Simulation summary

HSEsol run on KSmF4 (space group Pnma), (001) surface, 7.7 Å film finished: largest spin moment on one atom = 4.892 μB
rVV10 run on FeO₆Pd₂ (space group P3̄1m), two-dimensional (2D) nanosheet, 1 layer finished: largest spin moment on one atom = 1.672 μB
r²SCAN run on CN₂O₂Sm₂ (space group P3̄m1) finished: largest spin moment on one atom = 4.835 μB
r²SCAN+rVV10 run on CoGeLi₂S₄ (space group Pc) finished: largest spin moment on one atom = 2.396 μB
HSE06 run on Co₄InO₈ (space group F4̄3m), (0 0 1)-oriented surface, 4.1 Å film (remark: doubtful: differences from other cells or methods may come from unequal k-meshes, smearings or other settings) finished: largest spin moment on one atom = 1.476 μB
HSE06 run on As₂BaNiTi, (100)-oriented slab, about 12 Å thick finished: largest spin moment on one atom = 0.851 μB
vdW-DF-C09 run on rhombohedral BiFeO₃ (space group R3c) finished: largest spin moment on one atom = 3.694 μB; vs experiment: ordered moment 3.75 μB (R3c, for Fe)
r²SCAN run on Mg₂MnO₆Pb (space group R3) finished: largest spin moment on one atom = 2.656 μB
HSE06 run on Ba2CrF6 (space group Cmce) (remark: doubtful: two programs disagree under PBEsol) finished: largest spin moment on one atom = 3.721 μB
HSE06 run on BiFeO₆Pb₂ (space group C2/m), (0 1 0)-oriented surface, 5.7 Å film (remark: not the ground state) finished: largest spin moment on one atom = 2.408 μB
LDA+U run on BaCu₃O₄ (space group Cmmm) (remark: doubtful) finished: largest spin moment on one atom = 0.024 μB
AK13 run on N₁₆ReSi₁₁ (space group P1) finished: largest spin moment on one atom = 0.880 μB
r²SCAN run on O₄TaV (space group P2₁/c), (0 0 1)-oriented surface, 10.0 Å film finished: largest spin moment on one atom = 1.661 μB
r²SCAN+D3(BJ) run on Hf₃S₄Se₄V (space group Pm) (remark: doubtful: the cells may be in different spin or electronic states, so their differences needn't come from the stated change) finished: largest spin moment on one atom = 1.412 μB
PBEsol run on Br₅Cs₂FRe (space group I4mm), (1 0 0)-oriented surface, 7.5 Å film (remark: not the ground state) finished: largest spin moment on one atom = 1.515 μB
r²SCAN+rVV10 run on Cl₅Cs₂Ni (space group I4mm), (1 0 0)-oriented surface, 18.0 Å film finished: largest spin moment on one atom = 0.853 μB
LAK run on AgFNiO₄S (space group P1̄) finished: largest spin moment on one atom = 1.757 μB
HISS run on AgCl₆Tl₂V, (101̄0)-oriented slab, about 12 Å thick (on the ordered crystal's own axes), with Br for the outermost Cl finished: largest spin moment on one atom = 1.834 μB
PBE0 run on GaInP₂ (space group P3m1), neutral vacancy on the In sublattice (V_In), 36-atom cell finished: largest spin moment on one atom = 0.131 μB
revPBE0 run on GaKPo₂ (space group I4/mcm), Ge-on-Ga substitution (Ge_Ga), 1 in 8 finished: largest spin moment on one atom = 0.077 μB
PBEsol run on EuF₇Sn (space group P2₁) finished: largest spin moment on one atom = 5.934 μB
r²SCANh run on AgBr₆KRe (space group P312) finished: largest spin moment on one atom = 2.595 μB
HSE06 run on MnO₅Se₂ (space group C2/c), (0 0 1)-oriented surface, 7.6 Å film finished: largest spin moment on one atom = 4.445 μB
PBEsol run on Li₂Na₂NpO₅ (space group Cm), (0 1 0)-oriented surface, 4.5 Å film finished: largest spin moment on one atom = 0.904 μB
HSE06 run on CoFe₅Pd₄ (space group Pmmm) finished: largest spin moment on one atom = 3.547 μB
HSE06 run on BiCu₂La₃O₈ (space group P4mm), Fe-on-Cu substitution (Fe_Cu) (site 1 of 2), 1 in 4 finished: largest spin moment on one atom = 3.119 μB
PBEsol run on scheelite GdNbO₄, (1 0 1)-oriented surface, 4.7 Å film finished: largest spin moment on one atom = 6.801 μB
optPBE-vdW run on EuPtGe3 (space group I4mm) finished: largest spin moment on one atom = 6.526 μB
OFR2 run on BeF₃Rb (space group P2₁2₁2₁), neutral H interstitial (Hᵢ), 40-atom cell (remark: doubtful: differences from other cells or methods may come from unequal k-meshes, smearings or other settings) finished: largest spin moment on one atom = 0.376 μB
r²SCAN run on MgO2 (space group Pa-3), Ta substituting for Mg, 1 in 8 finished: largest spin moment on one atom = 0.670 μB
r²SCAN+D3(BJ)-ATM run on B1 GaN, W-on-Ga substitution (W_Ga), 1 in 16 finished: largest spin moment on one atom = 1.605 μB
r²SCAN+rVV10 run on V2CdCl6 (space group C2/m) (remark: not the ground state) finished: largest spin moment on one atom = 2.619 μB